When Mg1 O2 Sr1 (I41/amd) is calculated with PET-OMat-S (machine-learned potential), the atomic volume is 14.0 Å^3/atom.